First-principles data

PtPd3Au2 (space group P4/mmm), neutral Au vacancy, 24-atom cell
functional: HSE12s
near-Fermi-level density of states (DOS, window half-width ≈ 0.4 eV): 0.800 states/eV per atom

Sr3Pd4Bi2Sb2 (space group P-3m1), Pb_{Bi}, 1 in 8
functional: r2SCAN-L
near-Fermi-level density of states (DOS, window half-width ≈ 0.4 eV): 0.354 states/eV per atom

NbMo4Pt2Cu (space group P-4m2), neutral Nb_{Pt}, 32-atom cell
functional: rev-vdW-DF2
near-Fermi-level density of states (DOS, window half-width ≈ 0.4 eV): 0.760 states/eV per atom

Co3PtAl4 (space group R3)
functional: PBEsol+SOC
net magnetization: 0.1 μ_B/atom